HfMoO4 [C2/m, No. 12]
functional: HSE06
calculated least direct gap: 1.78 eV

CaRuCl6 [C2/m]
functional: HSE06
calculated least direct gap: 1.92 eV

Sr4Sb6O19 [I23, No. 197]
functional: HSE06
calculated least direct gap: 3.43 eV
calculated band gap with spin-orbit coupling: 3.43 eV
calculated least direct gap with spin-orbit coupling: 3.43 eV

CeNdO2Cl2 [P4mm]
functional: HSE06
remark: 4f levels left out
calculated least direct gap: 3.46 eV

LiSr2ReO6 [I4/m, No. 87]
functional: HSE06
calculated least direct gap: 3.30 eV
calculated band gap with spin-orbit coupling: 3.27 eV
calculated least direct gap with spin-orbit coupling: 3.28 eV

CdSb2F12 [P-1, No. 2]
functional: HSE06
calculated least direct gap: 6.57 eV
calculated band gap with spin-orbit coupling: 6.53 eV
calculated least direct gap with spin-orbit coupling: 6.57 eV

InHS [C2/m, No. 12]
functional: r2SCAN+rVV10
calculated least direct gap: 2.06 eV

Sr2CmMoO6 [P21/c, No. 14]
functional: r2SCAN+U
calculated least direct gap: 1.10 eV
calculated band gap with spin-orbit coupling: 1.05 eV

DyHoCBr2 [P3m1, No. 156]
functional: HSE06
remark: 4f levels left out
calculated least direct gap: 1.56 eV

Ba3S4Br2 [C2/c, No. 15]
functional: HSE06
calculated least direct gap: 3.45 eV
calculated band gap with spin-orbit coupling: 3.29 eV

AlBr3·6H2O [R-3c, No. 167]
functional: HSE06
calculated least direct gap: 5.55 eV
calculated band gap with spin-orbit coupling: 5.51 eV

La4N2Se3 [C2/m, No. 12]
functional: r2SCAN+rVV10
calculated least direct gap: 1.66 eV